{"formula": "CuCr₂Se₄", "sg": "I4₁/amd", "case": "Bi replacing Cu, sublattice concentration 1/4", "xc": "PBEsol", "density of states within about 0.4 eV of the Fermi energy [states/eV per atom]": 0.306, "spin polarization near the Fermi level [%]": 75.21, "total magnetic moment per cell [Bohr magnetons]": 22.01, "highest spin magnetic moment among all atomic sites [Bohr magnetons]": 2.858}
{"formula": "ThRuSi₃", "sg": "I4mm", "case": "neutral Si vacancy defect (5-fold site), 25 atoms per supercell", "xc": "HSE06", "density of states within about 0.4 eV of the Fermi energy [states/eV per atom]": 0.246}
{"formula": "BaZn₂Bi₂", "sg": "I4/mmm", "case": "neutral Ba vacancy defect, 25 atoms per supercell", "xc": "AM05", "density of states within about 0.4 eV of the Fermi energy [states/eV per atom]": 0.315}
{"formula": "Ca₄AuBi₃", "sg": "P4/mmm", "case": "Hg replacing Au, sublattice concentration 1/4", "xc": "optB86b-vdW", "density of states within about 0.4 eV of the Fermi energy [states/eV per atom]": 0.378}